Calculated properties

Y4Sc2O9 [C2/m], neutral V_Sc center, 30-atom cell, from the pure elements by N12 (remark: doubtful: it includes the strain energy of another functional's geometry) => formation energy 10.04 eV
ordered Ta1.5Nb0.5WRu [Pmm2], neutral Ru_W center, 32-atom cell, from the pure elements by HSE06 (remark: doubtful: it includes the strain energy of another functional's geometry) => formation energy -0.66 eV
Ta2Co2AlSb [I-42d], neutral V_Al center, 24-atom cell, from the pure elements by HSE06 (remark: doubtful: it includes the strain energy of another functional's geometry) => formation energy 5.68 eV
Heusler TiCu2In, neutral V_Cu center, 32-atom cell, from the pure elements by MACE-MPA-0 (machine-learned potential) => formation energy 0.58 eV
ordered Li2S0.5Se0.5 [P4/mmm], neutral Se_i center, 48-atom cell, from the pure elements by HSE06 (remark: doubtful: it includes the strain energy of another functional's geometry) => formation energy 1.79 eV
MgScAlO4 [Imma], neutral F_i center, 28-atom cell, from the pure elements by TM (remark: doubtful: it includes the strain energy of another functional's geometry) => formation energy 0.70 eV
HfSiS [P4/nmm], neutral S vacancy, 24-atom cell, from the pure elements by r2SCAN => formation energy 3.87 eV
Y3GeTe2 [Immm], neutral Te vacancy, 30-atom cell, from the pure elements by PBEsol => formation energy 3.71 eV
Ti4CuGaN2 [P-6m2], neutral V_Ti center (site 1 of 2), 32-atom cell, from the pure elements by r2SCAN => formation energy 3.51 eV
ordered CdS0.4Te0.6 [Imm2], neutral V_Te center (site 1 of 2), 30-atom cell, from the pure elements by r2SCAN+SOC (remark: doubtful: it includes the strain energy of another functional's geometry) => formation energy 2.68 eV
Ga6AlSb7 [R3], neutral V_Sb center (site 3 of 3), 28-atom cell, from the pure elements by optB88-vdW (remark: doubtful: it includes the strain energy of another functional's geometry) => formation energy 2.46 eV
SrZrPd2 [P4/mmm], neutral V_Zr center, 32-atom cell, from the pure elements by SevenNet-l3i5 (machine-learned potential) => formation energy 1.41 eV